First-principles data

rhombohedral indium gallium zinc oxide (R3m), substitutional Hf on the Zn site by DFT (r2SCAN) -> distance from the Hf atom to its nearest neighbour, O (charge +2) 1.97 Å, displacement of the Hf atom from the lattice site (charge +2) 0.06 Å
bromellite (beryllium oxide), substitutional Hf on the Be site by DD-RSH-CAM -> distance from the Hf atom to its nearest neighbour, O (charge +2) 1.91 Å, displacement of the Hf atom from the lattice site (charge +2) 0.17 Å, distance from the Hf atom to its nearest neighbour, O (charge +1) 1.93 Å, displacement of the Hf atom from the lattice site (charge +1) 0.25 Å, distance from the Hf atom to its nearest neighbour, O (charge 0) 2.02 Å, displacement of the Hf atom from the lattice site (charge 0) 0.30 Å
zircon (ZrSiO4), substitutional Hf on the Zr site by DFT (r2SCAN) (remark: this charge state isn't settled) -> distance from the Hf atom to its nearest neighbour, O (charge +1) 2.08 Å, displacement of the Hf atom from the lattice site (charge +1) 0.06 Å
quartz-type germania, substitutional Hf on the Ge site by hybrid DFT (HSE06) (remark: this charge state isn't settled) -> distance from the Hf atom to its nearest neighbour, O (charge +4) 1.87 Å, displacement of the Hf atom from the lattice site (charge +4) 2.15 Å, distance from the Hf atom to its nearest neighbour, O (charge 0) 1.94 Å, displacement of the Hf atom from the lattice site (charge 0) 0.13 Å
α-Al2O3 (R-3c), Hf on Al's site by DD-RSH-CAM -> distance from the Hf atom to its nearest neighbour, O (charge -3) 1.99 Å, displacement of the Hf atom from the lattice site (charge -3) 0.31 Å, distance from the Hf atom to its nearest neighbour, O (charge -5) 2.14 Å, displacement of the Hf atom from the lattice site (charge -5) 0.33 Å
bixbyite indium(III) oxide, substitutional Hf on the In site, 24d site, 6-fold O coordination, mean distance 2.19 Å by hybrid DFT (HSE06) -> distance from the Hf atom to its nearest neighbour, O (charge +1) 2.06 Å, displacement of the Hf atom from the lattice site (charge +1) 0.00 Å
C-type yttria, substitutional Hf on the Y site, 24d site, 6-fold O coordination, mean distance 2.28 Å by DFT (r2SCAN) (remark: this charge state isn't settled) -> distance from the Hf atom to its nearest neighbour, O (charge -1) 2.07 Å, displacement of the Hf atom from the lattice site (charge -1) 0.44 Å
LiNbO3-type lithium tantalate, substitutional Hf on the Ta site by DFT (r2SCAN) -> distance from the Hf atom to its nearest neighbour, O (charge +3) 1.92 Å, displacement of the Hf atom from the lattice site (charge +3) 0.32 Å, distance from the Hf atom to its nearest neighbour, O (charge 0) 1.99 Å, displacement of the Hf atom from the lattice site (charge 0) 0.15 Å
anatase TiO2 (I41/amd), Hf on Ti's site by DFT (r2SCAN) (remark: this charge state isn't settled) -> distance from the Hf atom to its nearest neighbour, O (charge +2) 1.96 Å, displacement of the Hf atom from the lattice site (charge +2) 0.06 Å
YAG (Y3Al5O12) (Ia-3d), Hf on Y's site by DFT (r2SCAN) -> distance from the Hf atom to its nearest neighbour, O (charge +1) 2.17 Å, displacement of the Hf atom from the lattice site (charge +1) 0.00 Å
sinoite (disilicon dinitride oxide), substitutional Hf on the Si site by DD-RSH-CAM -> distance from the Hf atom to its nearest neighbour, O (charge +1) 1.95 Å, displacement of the Hf atom from the lattice site (charge +1) 0.26 Å, distance from the Hf atom to its nearest neighbour, O (charge 0) 1.90 Å, displacement of the Hf atom from the lattice site (charge 0) 0.20 Å, distance from the Hf atom to its nearest neighbour, O (charge -2) 2.02 Å, displacement of the Hf atom from the lattice site (charge -2) 0.48 Å
tetragonal PTO (P4mm), substitutional Hf on the Ti site by DD-RSH-CAM -> distance from the Hf atom to its nearest neighbour, O (charge 0) 1.91 Å, displacement of the Hf atom from the lattice site (charge 0) 0.03 Å
orthorhombic ordered Mg0.5Zn0.5O (Pmc2_1), substitutional Hf on the Zn site, chemically ordered alloy by DD-RSH-CAM (remark: this charge state isn't settled) -> distance from the Hf atom to its nearest neighbour, O (charge +2) 1.96 Å, displacement of the Hf atom from the lattice site (charge +2) 0.10 Å
tetragonal zinc orthostannate (P4_122), substitutional Hf on the Zn site, 4a site, CN = 6 (O), d_avg = 2.13 Å by DFT (r2SCAN) -> distance from the Hf atom to its nearest neighbour, O (charge +2) 2.01 Å, displacement of the Hf atom from the lattice site (charge +2) 0.05 Å
MgAl2O4 spinel (Fd-3m), Hf on Mg's site by hybrid DFT (HSE06) -> distance from the Hf atom to its nearest neighbour, O (charge +2) 1.94 Å, displacement of the Hf atom from the lattice site (charge +2) 0.00 Å, distance from the Hf atom to its nearest neighbour, O (charge +1) 1.94 Å, displacement of the Hf atom from the lattice site (charge +1) 0.22 Å, distance from the Hf atom to its nearest neighbour, O (charge 0) 1.92 Å, displacement of the Hf atom from the lattice site (charge 0) 0.32 Å
Aurivillius-phase strontium bismuth tantalate (Cmc2_1), substitutional Hf on the Bi site by hybrid DFT (HSE06) -> distance from the Hf atom to its nearest neighbour, O (charge +1) 1.95 Å, displacement of the Hf atom from the lattice site (charge +1) 0.29 Å